{"compound": "RbKMgH4", "space_group": "I4mm", "method": "PET-MAD-S 1.6 (machine-learned potential)", "frequency of the lowest Γ-point optical mode (negative values denote imaginary frequencies) [cm^-1]": 99.54}
{"compound": "Ca3Sn", "space_group": "#194", "method": "PET-MAD-S 1.6 (machine-learned potential)", "frequency of the lowest Γ-point optical mode (negative values denote imaginary frequencies) [cm^-1]": -36.10}
{"compound": "MgPb2SSe2", "space_group": "#156", "method": "DFT (PBEsol)", "frequency of the lowest Γ-point optical mode (negative values denote imaginary frequencies) [cm^-1]": 49.85}
{"compound": "InGa4As5", "space_group": "#119", "method": "SevenNet-l3i5 (machine-learned potential)", "frequency of the lowest Γ-point optical mode (negative values denote imaginary frequencies) [cm^-1]": 49.51}
{"compound": "Mo5Al3", "space_group": "I4/mcm", "method": "EAM (force field)", "frequency of the lowest Γ-point optical mode (negative values denote imaginary frequencies) [cm^-1]": 106.0}
{"compound": "Zr2IrP", "space_group": "P21/m", "method": "DFT (PBEsol)", "frequency of the lowest Γ-point optical mode (negative values denote imaginary frequencies) [cm^-1]": 89.80}
{"compound": "Rh2AgGa2", "space_group": "#127", "method": "DFT (PBEsol)", "frequency of the lowest Γ-point optical mode (negative values denote imaginary frequencies) [cm^-1]": 33.51}
{"compound": "Ir2Rh7", "space_group": "P-31m", "method": "DFT (PBEsol)", "frequency of the lowest Γ-point optical mode (negative values denote imaginary frequencies) [cm^-1]": 112.7}
{"compound": "PtSnS", "space_group": "#29", "method": "DFT (PBEsol)", "frequency of the lowest Γ-point optical mode (negative values denote imaginary frequencies) [cm^-1]": 86.10}
{"compound": "InGaB2As4", "space_group": "#1", "method": "SevenNet-0 (machine-learned potential)", "frequency of the lowest Γ-point optical mode (negative values denote imaginary frequencies) [cm^-1]": 40.93}
{"compound": "ZrAsS", "space_group": "#71", "method": "DFT (PBEsol)", "frequency of the lowest Γ-point optical mode (negative values denote imaginary frequencies) [cm^-1]": 109.9}
{"compound": "ScBiS3", "space_group": "#11", "method": "DFT (PBEsol)", "frequency of the lowest Γ-point optical mode (negative values denote imaginary frequencies) [cm^-1]": 40.29}
{"compound": "Mn3Ni", "space_group": "#139", "method": "MEAM (force field)", "frequency of the lowest Γ-point optical mode (negative values denote imaginary frequencies) [cm^-1]": 164.5}
{"compound": "Sc2Zn2O5", "space_group": "#164", "method": "rigid-ion Morse (force field)", "frequency of the lowest Γ-point optical mode (negative values denote imaginary frequencies) [cm^-1]": 61.86}
{"compound": "CaSiN2", "space_group": "I-42d", "method": "DFT (PBEsol)", "frequency of the lowest Γ-point optical mode (negative values denote imaginary frequencies) [cm^-1]": 157.4}
{"compound": "SrCaAuAg", "space_group": "#216", "method": "r2SCAN meta-GGA", "frequency of the lowest Γ-point optical mode (negative values denote imaginary frequencies) [cm^-1]": 48.87}
{"compound": "Ba2Pt3Zn6", "space_group": "#189", "method": "PET-MAD-S 1.6 (machine-learned potential)", "frequency of the lowest Γ-point optical mode (negative values denote imaginary frequencies) [cm^-1]": 51.83}
{"compound": "Sc3Cu3SiGe2", "space_group": "P-62m", "method": "PET-OMAD-S (machine-learned potential)", "frequency of the lowest Γ-point optical mode (negative values denote imaginary frequencies) [cm^-1]": 112.0}
{"compound": "TiNiZnIn", "space_group": "#216", "method": "WC", "frequency of the lowest Γ-point optical mode (negative values denote imaginary frequencies) [cm^-1]": 142.8}
{"compound": "CaSc2In3", "space_group": "#123", "method": "DFT (PBEsol)", "frequency of the lowest Γ-point optical mode (negative values denote imaginary frequencies) [cm^-1]": 73.73}
{"compound": "CuIrS2", "space_group": "P21/m", "method": "DFT (PBEsol)", "frequency of the lowest Γ-point optical mode (negative values denote imaginary frequencies) [cm^-1]": 75.87}
{"compound": "Mn2CoAl2B2", "space_group": "#65", "method": "PET-OMat-S (machine-learned potential)", "frequency of the lowest Γ-point optical mode (negative values denote imaginary frequencies) [cm^-1]": 155.3}
{"compound": "Nb3CN2", "space_group": "#4", "method": "MACE-MPA-0 (machine-learned potential)", "frequency of the lowest Γ-point optical mode (negative values denote imaginary frequencies) [cm^-1]": 122.6}
{"compound": "Ti3MoRu2", "space_group": "#123", "method": "PET-OMat-S (machine-learned potential)", "frequency of the lowest Γ-point optical mode (negative values denote imaginary frequencies) [cm^-1]": 94.57}
{"compound": "NiCu2Zn3", "space_group": "#164", "method": "PET-OMat-S (machine-learned potential)", "frequency of the lowest Γ-point optical mode (negative values denote imaginary frequencies) [cm^-1]": 56.07}
{"compound": "Y3Au2Zn", "space_group": "#123", "method": "DFT (PBEsol)", "frequency of the lowest Γ-point optical mode (negative values denote imaginary frequencies) [cm^-1]": 50.01}
{"compound": "MgSc3Ir2", "space_group": "#123", "method": "PET-MAD-S 1.6 (machine-learned potential)", "frequency of the lowest Γ-point optical mode (negative values denote imaginary frequencies) [cm^-1]": 64.67}
{"compound": "Au3Sn2Sb2", "space_group": "C2/m", "method": "r2SCAN meta-GGA", "frequency of the lowest Γ-point optical mode (negative values denote imaginary frequencies) [cm^-1]": 32.62}
{"compound": "CaNi4Si2", "space_group": "#136", "method": "MACE-MPA-0 (machine-learned potential)", "frequency of the lowest Γ-point optical mode (negative values denote imaginary frequencies) [cm^-1]": 112.4}
{"compound": "BaSrZn2SiSn", "space_group": "P3m1", "method": "MACE-MPA-0 (machine-learned potential)", "frequency of the lowest Γ-point optical mode (negative values denote imaginary frequencies) [cm^-1]": 56.52}
{"compound": "Ba5Mg4In4", "space_group": "#12", "method": "PET-OMAD-S (machine-learned potential)", "frequency of the lowest Γ-point optical mode (negative values denote imaginary frequencies) [cm^-1]": 31.41}
{"compound": "Hf2Ni4ZnAl", "space_group": "#164", "method": "DFT (PBEsol)", "frequency of the lowest Γ-point optical mode (negative values denote imaginary frequencies) [cm^-1]": 95.20}